| Compound | System | Theory | Remark | Ionisation energy from the bulk band edge (mean of both faces) [eV] |
|---|---|---|---|---|
| freestanding (001)-oriented antipolar Pbca Hf₀.₅Zr₀.₅O₂ thin film with a thickness of 6 cation layers | indexed on a 10.0 × 5.2 × 5.1 Å cell, Hf and Zr in alternate planes, with 5 H2O taken up on each face per 53 Å² cell | r2SCAN+rVV10 | the same calculation in HSE06 missed its lab check; some molecules are loosely bound and turn easily; sensitive to the arrangement of H; the k-mesh can miss a band edge | 6.55 |